{"compound": "bare tungsten(110)", "system": "dimethylbis(methylcyclopentadienyl)hafnium adsorbed on a full inhibitor layer of acetic acid (bound by AcOH → C2H3O2* + ½ H2; 7.4 per nm²), 1.48 nm² supercell", "method": "r2SCAN+rVV10", "remark": "not checked against measurements", "molecular adsorption energy, E(surface + molecule) − E(surface) − E(molecule) [eV]": -0.48}
{"compound": "germanium (100) surface, 2×1 dimer reconstruction, with one hydrogen atom on each dimer atom", "system": "reaction MoF6 → MoF5* + F*, 10 Pa gas pressure, 1.28 nm² cell", "method": "transition-state theory on r2SCAN+rVV10", "remark": "this method missed its lab check on sticking probabilities; a structure isn't fully relaxed; an electron probably moves on adsorption; its electronic state is in doubt; the product can fall back, so it assumes a further step that takes 1 s; with estimated vibrations", "log10 of the net rate per site in s⁻¹ at 150 °C, ignoring competing reactions": -21.2, "log10 of the net rate per site in s⁻¹ at 250 °C, ignoring competing reactions": -19.5, "log10 of the net rate per site in s⁻¹ at 350 °C, ignoring competing reactions": -18.3, "log10 of the net rate per site in s⁻¹ at 450 °C, ignoring competing reactions": -17.5}
{"compound": "wurtzite-type CoO(0001) surface with a bridging OH coverage of 5.7 nm⁻² (model of the native oxide of Co)", "system": "reaction C4H12NSi* + H2 → C4H13NSi + H* at a full inhibitor layer of bis(dimethylamino)dimethylsilane (bound by SiMe2(NMe2)2 + H* → SiC4H12N* + C2H7N; 2.8 per nm²), 1.40 nm² supercell", "method": "optB88-vdW//r2SCAN+rVV10", "remark": "r2SCAN+rVV10 missed its lab check on layers' densities and losses; a higher saddle may lie on the way; this method nearly closes the oxide's gap", "activation barrier from the adsorbed state [eV]": 2.32, "ETS − E(separated reactants) [eV]": 2.23}
{"compound": "TiN (100), bare", "system": "reaction [C5H7N2]* + Ru(tmm)(CO)3 → [C5H7N2]Ru(tmm)(CO)2* + CO (Ru(tmm)(CO)3 = tricarbonyl(trimethylenemethane)ruthenium) at a full inhibitor layer of 1,3-dimethylimidazol-2-ylidene (bound by IMe → C5H7N2* + ½ H2; 3.4 per nm²), 10 Pa gas pressure, 1.78 nm² cell", "method": "transition-state theory on optB88-vdW//r2SCAN+rVV10", "remark": "not checked against measurements; from a constrained structure, not a true saddle; its electronic state is in doubt; the final products' energy is unknown; with estimated vibrations", "log10 of the net rate per site in s⁻¹ at 150 °C, ignoring competing reactions": -41.0, "log10 of the net rate per site in s⁻¹ at 250 °C, ignoring competing reactions": -33.6, "log10 of the net rate per site in s⁻¹ at 350 °C, ignoring competing reactions": -28.6}
{"compound": "hydroxylated monoclinic ZrO2(-111), with 4.5 bridging OH per nm², carrying the product of O-H* + MoO2Br2 → O-MoO2Br* + HBr", "system": "reaction MoO2Br* + H2 → MoHO2* + HBr, 1.33 nm² cell, gas at 10 Pa", "method": "transition-state theory on ωB97M-V//r2SCAN+rVV10", "remark": "not checked against measurements; the adsorbed and transition states count from slightly different forms of the surface; the reference surface relaxed to a lower form", "activation energy for reaction out of the adsorbed state from the Arrhenius equation at 250 °C [eV]": 1.78, "log10(k/s⁻¹) from the adsorbed state at 250 °C": -5.7}
{"compound": "Mo native oxide, modeled as a-MoO3 with 4.1 OH/nm²", "system": "bis(ethylcyclopentadienyl)ruthenium adsorbed on a full inhibitor layer of butanethiol (bound by BuSH + OH* → C4H9S* + H2O; 4.1 per nm²), less one molecule per cell,, 1.46 nm² supercell", "method": "HSE06-D3(BJ)//r2SCAN+rVV10", "remark": "not checked against measurements; one patch of a glass that a learned potential made", "molecular adsorption energy, E(surface + molecule) − E(surface) − E(molecule) [eV]": -0.83}
{"compound": "clean C54-TiSi2(001)", "system": "reaction Hf(NMe2)4 → C8H23HfN4* + H* (by C-H scission; Hf(NMe2)4 = tetrakis(dimethylamido)hafnium) at a full inhibitor layer of pyridine (bound by pyridine → C5H4N* + H*; 3.8 per nm²), 10 Pa gas pressure, 1.57 nm² cell", "method": "transition-state theory on rev-vdW-DF2//r2SCAN+rVV10", "remark": "not checked against measurements; the slab has a lower form; with estimated vibrations", "log10(k/s⁻¹) from the adsorbed state at 250 °C": -13.1, "common logarithm of the rate coefficient for the reverse process (per second) at 250 °C": 5.3, "decadic logarithm of the reaction probability per incident molecule at 250 °C": -27.5}
{"compound": "a-HfO2 (6.7 OH/nm²)", "system": "tetraisopropoxohafnium adsorbed on a full inhibitor layer of aniline (bound by aniline + OH* → C6H6N* + H2O; 4.2 per nm²), 1.19 nm² supercell", "method": "optB88-vdW//r2SCAN+rVV10", "remark": "not checked against measurements; crowded by its periodic images; one patch of a glass that a learned potential made", "molecular adsorption energy, E(surface + molecule) − E(surface) − E(molecule) [eV]": -1.39}
{"compound": "bare copper(100)", "system": "reaction Ru(EtCp)2 → C14H17Ru* + H* (by C-H scission; Ru(EtCp)2 = bis(ethylcyclopentadienyl)ruthenium), 10 Pa gas pressure, 1.01 nm² cell", "method": "transition-state theory on r2SCAN+rVV10", "remark": "this method missed its lab check on sticking probabilities; crowded by its periodic images", "activation energy for reaction out of the adsorbed state from the Arrhenius equation at 250 °C [eV]": 0.91, "log10 of the first-order pre-exponential factor for reaction of the adsorbed species in s⁻¹ at 250 °C": 12.5, "log10(k/s⁻¹) from the adsorbed state at 250 °C": 3.8}
{"compound": "methylated amorphous SiO2 (a model of SiOCH), with 2.8 Si-CH3 and 1.4 OH per nm², carrying the product of O-H* + Mo(cht)(CO)3 → O-Mo(CO)3(cht·H)*", "system": "reaction Mo(CO)3(cht·H)* + H2 → MoH(CO)3(cht·H)* + H* (with that H on an atom that held the fragment), 10 Pa gas pressure, 1.45 nm² cell", "method": "transition-state theory on r2SCAN+rVV10", "remark": "not checked against measurements; a by-product's leaving isn't counted; a higher saddle may lie on the way; a product has no bond to the surface, and might desorb; one patch of a glass that a learned potential made; other bonds change too; the precursor's own reaction is doubtful; the product can fall back, so it assumes a further step that takes 1 s; the slab may have a lower form; with estimated vibrations", "log10 of the net rate per site in s⁻¹ at 150 °C, ignoring competing reactions": -15.2, "log10 of the net rate per site in s⁻¹ at 250 °C, ignoring competing reactions": -14.6, "log10 of the net rate per site in s⁻¹ at 350 °C, ignoring competing reactions": -14.2, "log10 of the net rate per site in s⁻¹ at 450 °C, ignoring competing reactions": -13.9}
{"compound": "(2×1)-reconstructed Si0.5Ge0.5(100) with each dimer atom capped by one H", "system": "reaction Ge-H* + Ru(dmbd)(CO)3 → Ge-Ru(CO)3(dmbd·H)* (Ru(dmbd)(CO)3 = tricarbonyl(2,3-dimethylbutadiene)ruthenium), 10 Pa gas pressure, 1.22 nm² cell", "method": "transition-state theory on HSE06-D3(BJ)//r2SCAN+rVV10", "remark": "r2SCAN+rVV10 missed its lab check on sticking probabilities; one random arrangement of the alloy; the saddle may be that of another motion", "activation energy for reaction out of the adsorbed state from the Arrhenius equation at 250 °C [eV]": 1.35, "log10(k/s⁻¹) from the adsorbed state at 250 °C": -0.6, "common logarithm of the rate coefficient for the reverse process (per second) at 250 °C": -0.3, "log10 of the forward rate per site in s⁻¹ at 250 °C, ignoring the reverse reaction": -8.6}
{"compound": "amorphous Si3N4 with 4.3×10¹⁴ cm⁻² NH2 and 4.3×10¹⁴ cm⁻² NH", "system": "H2O adsorbed on a full inhibitor layer of butyltrihydroxysilane (bound by Si(nBu)(OH)3 + NH2* → SiC4H11O3* + NH3; 3.4 per nm²), 1.16 nm² supercell", "method": "HSE06-D3(BJ)//r2SCAN+rVV10", "remark": "r2SCAN+rVV10 missed its lab check on layers' densities and losses; one patch of a glass that a learned potential made; the slab has a lower form", "molecular adsorption energy, E(surface + molecule) − E(surface) − E(molecule) [eV]": -0.47}
{"compound": "a-TiO2 (4.1 OH/nm²)", "system": "reaction Ru(acac)2(CO)2 → Ru(acac)2(CO)* + CO (Ru(acac)2(CO)2 = bis(acetylacetonato)dicarbonylruthenium), 1.46 nm² supercell", "method": "rev-vdW-DF2//r2SCAN+rVV10", "remark": "r2SCAN+rVV10 missed its lab check on barriers; a lower, reacted state exists; one patch of a glass that a learned potential made", "activation barrier from the adsorbed state [eV]": 1.70}
{"compound": "clean TiN(100) vs. amorphous Si3N4 (4.3 NH2/nm², 4.3 NH/nm²)", "system": "initial uptake of bis(N,N'-diisopropylacetamidinato)cobalt with no inhibitor, precursor partial pressure 10 Pa", "method": "transition-state theory on rev-vdW-DF2//r2SCAN+rVV10 (no better than guessing on published processes)", "remark": "this method missed its lab check on sticking probabilities; first steps on ideal surfaces, not a film's selectivity; one patch of a glass that a learned potential made; the slab has a lower form; this approach missed its lab check on selectivity; uptake on Si3N4 may be too high; uptake on TiN(100) may be too high", "lg of the uptake rate on TiN(100) relative to that on Si3N4, at 150 °C": 2.4, "lg of the uptake rate on TiN(100) relative to that on Si3N4, at 250 °C": 3.4}
{"compound": "clean β-Mo2N-type tetragonal W2N(001)", "system": "reaction Ru(tmm)(CO)3 → Ru(tmm)(CO)2* + CO* (Ru(tmm)(CO)3 = tricarbonyl(trimethylenemethane)ruthenium), 10 Pa gas pressure, 1.46 nm² cell", "method": "transition-state theory on optB88-vdW//r2SCAN+rVV10", "remark": "r2SCAN+rVV10 missed its lab check on sticking probabilities; an unconfirmed saddle; its electronic state is in doubt; the adsorbed molecule has a nearly broken bond; the saddle may be that of another motion; the slab has a lower form; with estimated vibrations", "log10(k/s⁻¹) from the adsorbed state at 250 °C": 6.1}
{"compound": "NiAl (110), bare", "system": "reaction [C6H6N]* + MoO2Cl2 → Cl* + [C6H6N]MoO2Cl at a full inhibitor layer of aniline (bound by aniline → C6H6N* + ½ H2; 4.3 per nm²), 0.92 nm² supercell", "method": "rev-vdW-DF2//r2SCAN+rVV10", "remark": "not checked against measurements", "reaction energy with the products still adsorbed, referenced to the separated reactants [eV]": -1.14, "net reaction energy with reactants and products at infinite separation [eV]": -0.05}
{"compound": "bare molybdenum(110)", "system": "reaction [C4H9S]* + ZnEt2 → Et* + [C4H9S]ZnEt (ZnEt2 = diethylzinc) at a full inhibitor layer of butanethiol (bound by BuSH → C4H9S* + ½ H2; 5.9 per nm²), 10 Pa gas pressure, 1.54 nm² cell", "method": "transition-state theory on r2SCAN+rVV10", "remark": "not checked against measurements; from a constrained structure, not a true saddle; the products lie above the transition state; the top may be a constrained point on the way into the layer; with estimated vibrations", "log10 of the first-order pre-exponential factor for reaction of the adsorbed species in s⁻¹ at 250 °C": 12.7, "log10(k/s⁻¹) from the adsorbed state at 250 °C": -8.8}
{"compound": "bare ruthenium(0001)", "system": "reaction Ru(tmm)(CO)3 → Ru(tmm)(CO)2* + CO* (Ru(tmm)(CO)3 = tricarbonyl(trimethylenemethane)ruthenium) at a full inhibitor layer of butyl(dimethylamino)dimethylsilane (bound by SiMe2(nBu)(NMe2) → SiC8H20N* + ½ H2; 1.9 per nm²), 1.57 nm² supercell", "method": "rev-vdW-DF2//r2SCAN+rVV10", "remark": "not checked against measurements; the inhibitors move aside, over an unknown barrier", "reaction energy with the products still adsorbed, referenced to the separated reactants [eV]": -2.89}
{"compound": "2×1 reconstruction of Si(100) with one OH and one H coadsorbed on each dimer and OH at the same end of every dimer in a row", "system": "HfCl4 adsorbed on a full inhibitor layer of (dimethylamino)trimethylsilane (bound by SiMe3(NMe2) + H* → SiC3H9* + C2H7N; 3.4 per nm²), 10 Pa gas pressure, 1.18 nm² cell", "method": "transition-state theory on optB88-vdW//r2SCAN+rVV10", "remark": "not checked against measurements; with estimated vibrations", "log10 of the equilibrium site occupancy (fraction of sites) by the intact molecule at 250 °C, neglecting reactions": -9.3}
{"compound": "bare c-TaN(100) (distorted)", "system": "reaction [C6H5N]H* + Hf(NMe2)4 → [C6H5N]Hf(NMe2)3* + HNMe2 (Hf(NMe2)4 = tetrakis(dimethylamido)hafnium) at a full inhibitor layer of aniline (bound by aniline → C6H6N* + ½ H2; 3.9 per nm²), 10 Pa gas pressure, 1.54 nm² cell", "method": "transition-state theory on optB88-vdW//r2SCAN+rVV10", "remark": "not checked against measurements; from a constrained structure, not a true saddle; its electronic state is in doubt; the ideal slab's distortion is peculiar to this cell; with estimated vibrations", "log10(k/s⁻¹) from the adsorbed state at 250 °C": -36.9}
{"compound": "a-Al2O3 (7.2 OH/nm²)", "system": "reaction C6H15Si* + H2 → C6H16Si + H* at a full inhibitor layer of butyl(dimethylamino)dimethylsilane (bound by SiMe2(nBu)(NMe2) + H* → SiC6H15* + C2H7N; 2.7 per nm²), 1.11 nm² supercell", "method": "r2SCAN+rVV10", "remark": "one patch of a glass that a learned potential made; the slab has a lower form", "Si–H separation at the saddle point for the bond that forms [Å]": 1.76, "H–O separation at the saddle point for the bond that forms [Å]": 1.10, "interatomic H–H distance at the TS for a bond that breaks [Å]": 1.19, "Si–O separation at the saddle point for the bond that breaks [Å]": 1.82, "lower bound on the imaginary frequency of the transition state [cm-1]": 820}
{"compound": "bare Pt(111)", "system": "reaction MoO2(acac)2 → MoO(acac)2* + O* (MoO2(acac)2 = bis(acetylacetonato)dioxomolybdenum), 1.67 nm² cell", "method": "rev-vdW-DF2//r2SCAN+rVV10", "remark": "not checked against measurements; its electronic state is in doubt", "reaction energy with the products still adsorbed, referenced to the separated reactants [eV]": -1.17}
{"compound": "hydroxylated wz-ZnO(0001) slab with a bridging OH surface density of 5.6 nm⁻²", "system": "reaction [C4H9S]* + Ru(EtCp)2 → EtCp* + [C4H9S]Ru(EtCp) (Ru(EtCp)2 = bis(ethylcyclopentadienyl)ruthenium) at a full inhibitor layer of butanethiol (bound by BuSH + OH* → C4H9S* + H2O; 5.5 per nm²), 1.44 nm² supercell", "method": "r2SCAN+rVV10", "remark": "not checked against measurements; from a constrained structure, not a true saddle; the polar slab has an unscreened field", "ETS − E(separated reactants) [eV]": 8.06, "activation barrier from the adsorbed state [eV]": 8.55}
{"compound": "bare cobalt(0001)", "system": "reaction Si(nPr)(OMe)3 → Si(nPr)(OMe)2* + OMe* (Si(nPr)(OMe)3 = trimethoxy(propyl)silane), 1.47 nm² supercell", "method": "r2SCAN+rVV10", "remark": "not checked against measurements", "reaction energy with the products still adsorbed and the surface annealed, referenced to the separated reactants [eV]": -1.55}
{"compound": "bare β-Mo2N(001)", "system": "reaction SiMe3(NMe2) → SiMe3* + NMe2* (SiMe3(NMe2) = (dimethylamino)trimethylsilane), 1.44 nm² cell, gas at 10 Pa", "method": "transition-state theory on r2SCAN+rVV10", "remark": "this method missed its lab check on sticking probabilities; r2SCAN+rVV10's magnetism here may be an artefact; the path was followed in a higher electronic state; the slab has a lower form; with estimated vibrations", "log10 of the first-order pre-exponential factor for reaction of the adsorbed species in s⁻¹ at 250 °C": 12.3, "log10(k/s⁻¹) from the adsorbed state at 250 °C": 3.7}